Simulation summary

cubic Bi4Si3O12 (I-43d, No. 220), boron substitutional on silicon (B_Si), 1 in every 6 substituted by BEEF-vdW => substitution energy 3.8 eV
trigonal Ti3Ta4VC4 (P3m1, No. 156), hafnium substitutional on titanium (Hf_Ti) (site 1 of 3), 1 in every 12 substituted by HSE06 => substitution energy 0.2 eV
monoclinic Ti3Nb2C4 (C2/m, No. 12), nitrogen substitutional on carbon (N_C) (next to 1 Nb and 5 Ti), 1 in every 12 substituted by PBEsol => substitution energy -2.1 eV
trigonal Cu2Al3 (P-3m1, No. 164), scandium substitutional on copper (Sc_Cu), 1 in every 18 substituted by r2SCAN+rVV10 => substitution energy 2.2 eV
TaNbW2Co8 (P3m1), Ni substituting for Co (site 2 of 4), 1 in 24 by mBEEF (remark: doubtful: it includes the strain energy of another functional's geometry) => substitution energy 0.0 eV
trigonal MgZn5SeTe5 (P3m1, No. 156), antimony substitutional on magnesium (Sb_Mg), 1 in every 4 substituted by HSE06 (remark: doubtful: it includes the strain energy of another functional's geometry) => substitution energy 4.3 eV
trigonal ordered Ge1.5Si3.5C (P3m1, No. 156), antimony substitutional on germanium (Sb_Ge) (next to 1 Ge and 3 Si), 1 in every 12 substituted by BLYP (remark: doubtful: it includes the strain energy of another functional's geometry) => substitution energy 1.1 eV
orthorhombic Sr2AuZn4Sn3 (C222, No. 21), silver substitutional on zinc (Ag_Zn) (site 2 of 3), 1 in every 12 substituted by PET-OMat-S (machine-learned potential) => substitution energy 0.0 eV
As2Se3, sulfur substitutional on selenium (S_Se) (3-fold site) in a sheet, 1 in every 27 substituted by r²SCAN => substitution energy 0.1 eV
hexagonal Hf2Cr3Si (P6_3/mmc, No. 194), niobium substitutional on hafnium (Nb_Hf), 1 in every 12 substituted by HSE06 (remark: doubtful: it includes the strain energy of another functional's geometry) => substitution energy -0.2 eV
rhombohedral Sr2MgRhO6 (R-3, No. 148), sodium substitutional on strontium (Na_Sr), 1 in every 6 substituted by PBEsol (remark: not the ground state; doubtful) => substitution energy 4.4 eV
trigonal Y9In3N2 (P-3m1, No. 164), lead substitutional on indium (Pb_In) (site 2 of 2), 1 in every 6 substituted by HSE06 => substitution energy 0.1 eV
C15 TaV2 (Fd-3m, No. 227), sodium substitutional on tantalum (Na_Ta), 1 in every 8 substituted by LDA (remark: doubtful: it includes the strain energy of another functional's geometry) => substitution energy 4.7 eV
monoclinic Ge2BiSb3Te8 (Cm, No. 8), lead substitutional on antimony (Pb_Sb) (site 2 of 3), 1 in every 9 substituted by r²SCAN (remark: doubtful: it includes the strain energy of another functional's geometry) => substitution energy -0.6 eV
Sr2Pd4InAs3 (C222), Co substituting for Pd (site 1 of 3), 1 in 12 by r2SCAN+rVV10 (remark: doubtful: it includes the strain energy of another functional's geometry) => substitution energy 0.6 eV
tetragonal Y4PtIn3 (P4/mmm, No. 123), gold substitutional on platinum (Au_Pt), 1 in every 4 substituted by OFR2 (remark: doubtful: it includes the strain energy of another functional's geometry) => substitution energy 0.6 eV
monoclinic YSc3In2N6 (Pm, No. 6), tin substitutional on indium (Sn_In) (site 2 of 2), 1 in every 4 substituted by PET-MAD-S 1.6 (machine-learned potential) => substitution energy 0.3 eV
orthorhombic NbTe5 (Cmcm, No. 63), antimony substitutional on niobium (Sb_Nb), 1 in every 6 substituted by MACE-MPA-0 (machine-learned potential) (remark: doubtful: it includes the strain energy of another functional's geometry) => substitution energy 2.1 eV
tetragonal Au2AgSn (P4/mmm, No. 123), cadmium substitutional on silver (Cd_Ag), 1 in every 8 substituted by HSE06 => substitution energy -0.2 eV
CsBrF6 (R-3m), Cl substituting for Br, 1 in 4 by HSE06 (remark: doubtful: it includes the strain energy of another functional's geometry) => substitution energy 2.8 eV
monoclinic Zr2TiGa2 (C2/m, No. 12), molybdenum substitutional on titanium (Mo_Ti), 1 in every 7 substituted by N12 (remark: doubtful: it includes the strain energy of another functional's geometry) => substitution energy 0.3 eV
hexagonal FePdNi6 (P-6m2, No. 187), manganese substitutional on nickel (Mn_Ni) (site 1 of 2), 1 in every 18 substituted by SevenNet-l3i5 (machine-learned potential) => substitution energy 0.0 eV
tetragonal Ba3PtO4 (I4/mmm, No. 139), lithium substitutional on platinum (Li_Pt), 1 in every 4 substituted by LDA (remark: doubtful: it includes the strain energy of another functional's geometry) => substitution energy 0.0 eV
monoclinic BaBOF3 (P2_1/c, No. 14), chlorine substitutional on fluorine (Cl_F) (site 1 of 3), 1 in every 24 substituted by HSE06 => substitution energy 3.1 eV
NbSi3C4 (Pm), Ge substituting for C (site 1 of 8), 1 in 16 by HSE06 (remark: doubtful: it includes the strain energy of another functional's geometry) => substitution energy 3.4 eV
AlB2-type TaB2, phosphorus substitutional on boron (P_B), 1 in every 16 substituted by MS2 (remark: doubtful: it includes the strain energy of another functional's geometry) => substitution energy 4.0 eV
monoclinic V3Mo3B4 (C2, No. 5), niobium substitutional on vanadium (Nb_V) (6-fold site), 1 in every 9 substituted by rMS-RPBEl (remark: doubtful: it includes the strain energy of another functional's geometry) => substitution energy 0.2 eV
VFe6Ga (P4/mmm), Cd substituting for Ga, 1 in 4 by PBEsol (remark: doubtful) => substitution energy 2.1 eV
cubic Pd7Sn (Fm-3m, No. 225), arsenic substitutional on tin (As_Sn), 1 in every 4 substituted by PBEsol => substitution energy 1.1 eV
corundum-type Ti2O3 (R-3c), Ir substituting for Ti, 1 in 16 by r²SCAN => substitution energy 7.1 eV
cubic Ti3Zn2O (P4_132, No. 213), gallium substitutional on zinc (Ga_Zn), 1 in every 8 substituted by r²SCAN => substitution energy -0.7 eV
rhombohedral Ca2LaNbO6 (R3, No. 146), phosphorus substitutional on oxygen (P_O) (next to 2 Ca, 1 La and 1 Nb), 1 in every 18 substituted by SevenNet-l3i5 (machine-learned potential) => substitution energy 5.5 eV